First-principles data

## Pb4SnSe4Te [R3m]
PET-OMat-S (machine-learned potential) results
wavenumber of the lowest-lying optical phonon at the Brillouin zone centre (negative if imaginary): 20.86 cm⁻¹

## orthorhombic Cu2AgPt [Pmm2]
PET-MAD-S 1.6 (machine-learned potential) results
wavenumber of the lowest-lying optical phonon at the Brillouin zone centre (negative if imaginary): 87.99 cm⁻¹

## rhombohedral MnCdSe2 [R3m]
PBE results
wavenumber of the lowest-lying optical phonon at the Brillouin zone centre (negative if imaginary): 39.27 cm⁻¹

## rhombohedral Mo5W2 [R-3m]
PET-MAD-S 1.6 (machine-learned potential) results
wavenumber of the lowest-lying optical phonon at the Brillouin zone centre (negative if imaginary): 125.7 cm⁻¹

## monoclinic NiPtCo [P2/m]
PET-OMat-S (machine-learned potential) results
wavenumber of the lowest-lying optical phonon at the Brillouin zone centre (negative if imaginary): 69.94 cm⁻¹

## orthorhombic ZnHgCdTe3 [Imm2]
PBE results
wavenumber of the lowest-lying optical phonon at the Brillouin zone centre (negative if imaginary): 25.19 cm⁻¹

## monoclinic NiPdGe2 [P2_1/m]
PET-OMat-S (machine-learned potential) results
wavenumber of the lowest-lying optical phonon at the Brillouin zone centre (negative if imaginary): 86.49 cm⁻¹

## tetragonal Cu2AuTi [P4/mmm]
PBEsol results
wavenumber of the lowest-lying optical phonon at the Brillouin zone centre (negative if imaginary): 126.7 cm⁻¹

## trigonal Ag2Li [P-3m1]
PBE results
wavenumber of the lowest-lying optical phonon at the Brillouin zone centre (negative if imaginary): 52.64 cm⁻¹

## monoclinic SnSiO4 [C2]
PBE results
wavenumber of the lowest-lying optical phonon at the Brillouin zone centre (negative if imaginary): 73.41 cm⁻¹

## monoclinic InSc5N6 [C2/m]
PBEsol results
wavenumber of the lowest-lying optical phonon at the Brillouin zone centre (negative if imaginary): 154.4 cm⁻¹

## RuCuAl4 [P4/mmm]
PBEsol results
wavenumber of the lowest-lying optical phonon at the Brillouin zone centre (negative if imaginary): 127.0 cm⁻¹